Simulation summary

According to DSH, orthorhombic MgAsP [C222] has an E_onset (α = 10 μm⁻¹) of 2.752 eV, a 589 nm reflectivity of 29.61 %, a n at 589 nm of 3.387, an imaginary part of the refractive index at 589 nm of 0.056, a n at 193 nm of 1.912 and an imaginary part of the refractive index at 193 nm of 2.416.